r2SCAN+rVV10 predicts that a parallel bilayer of WSe2 with its upper layer shifted 1/6 of the cell's long diagonal from AbA AbA stacking (at +1% biaxial strain, sites lettered from the bottom, anions in capitals, AbA BcB is at 1/3) (remark: not checked against measurements) has an energy relative to AbA BcB stacking of 45.13 meV per unit cell, an interlayer spacing between the facing atomic planes of 3.620 Å and an electrostatic potential step (vacuum above minus below) of -8.5 mV.
r2SCAN+rVV10 predicts that a bilayer of H-MoSTe (S-Mo-Te from the bottom) on WSe2 midway between AbA BcB and AbA CaC stacking (stacking order: bottom → top, anions: uppercase, in-plane lattices: strained to match) (remark: not checked against measurements) has an energy relative to AbA BcB stacking of 20.35 meV per unit cell, an interlayer spacing between the facing atomic planes of 3.237 Å and an electrostatic potential step (vacuum above minus below) of 1415.2 mV.
r2SCAN+rVV10 predicts that a parallel bilayer of H-MoTe2 with its upper layer shifted 5/12 of the cell's long diagonal from AbA AbA stacking (at -2% biaxial strain, sites lettered from the bottom, anions in capitals, AbA BcB is at 1/3) (remark: not checked against measurements) has an energy relative to AbA BcB stacking of 9.35 meV per unit cell, an interlayer spacing between the facing atomic planes of 3.686 Å and an electrostatic potential step (vacuum above minus below) of -27.1 mV.
r2SCAN+rVV10 predicts that a bilayer of WSSe (Se-W-S from the bottom) on MoSSe (S-Mo-Se from the bottom) with its upper layer shifted 7/12 of the cell's long diagonal from AbA AbA stacking (sites lettered from the bottom, anions in capitals, strained to a common lattice, AbA BcB is at 1/3) (remark: not checked against measurements) has an energy relative to AbA BcB stacking of 6.64 meV per unit cell, an interlayer spacing between the facing atomic planes of 3.376 Å and an electrostatic potential step (vacuum above minus below) of 76.0 mV.
r2SCAN+rVV10 gives a parallel bilayer of WS2 with its upper layer shifted 1/6 of the cell's long diagonal from AbA AbA stacking (at -4% biaxial strain, sites lettered from the bottom, anions in capitals, AbA BcB is at 1/3) (remark: not checked against measurements) an energy relative to AbA BcB stacking of 35.27 meV per unit cell, an interlayer spacing between the facing atomic planes of 3.487 Å and an electrostatic potential step (vacuum above minus below) of -6.8 mV.
RPA@PBEsol on r2SCAN+rVV10 geometries predicts that a bilayer of WSSe (Se-W-S from the bottom) on WSe2 midway between AbA BcB and AbA CaC stacking (sites lettered from the bottom, anions in capitals, strained to a common lattice) (remark: not checked against measurements; sensitive to the layer spacing, which this method didn't relax) has an energy relative to AbA BcB stacking of 13.96 meV per unit cell.
HSE06-D3(BJ) on r2SCAN+rVV10 geometries predicts that parallel-stacked bilayer MoS2 in AbA AbA registry (-2% in-plane biaxial strain, sites labeled bottom to top, uppercase for anions and lowercase for cations) (remark: not checked against measurements; sensitive to the layer spacing, which this method didn't relax) has an energy relative to AbA BcB stacking of 111.66 meV per unit cell.
r2SCAN+rVV10 predicts that the midpoint geometry between the AbA-BcB and AbA-CaC stacking orders of R-type bilayer MoSe2 (-2% in-plane biaxial strain, sites labeled bottom to top, uppercase for anions and lowercase for cations) (remark: not checked against measurements) has an energy relative to AbA BcB stacking of 13.69 meV per unit cell and an interlayer spacing between the facing atomic planes of 3.390 Å.